First-principles data

formula  symmetry  system  functional  remark  result  lab value
NaLiAu2Pb2Te4  P2  -  SCAN  doubtful: it includes the strain energy of another functional's geometry  formation energy -0.51 eV per atom  -
iridium germanide IrGe  P2_13  -  r2SCAN-L  -  calculated band gap 0.00 eV  IrGe (phase not stated): band gap 0 eV (a metal, no gap)
Al1 As3 In4 N2  R3m  -  SevenNet-l3i5 (machine-learned potential)  without LO-TO splitting  highest zone-center phonon 613 cm⁻¹  -
LiVCoAl intermetallic  F-43m  +2.4% biaxial strain in the (001) plane  DFT-PBEsol  -  energy relative to the unstrained cell 11.28 meV/atom; mean in-plane stress, positive in tension 6.300 GPa  -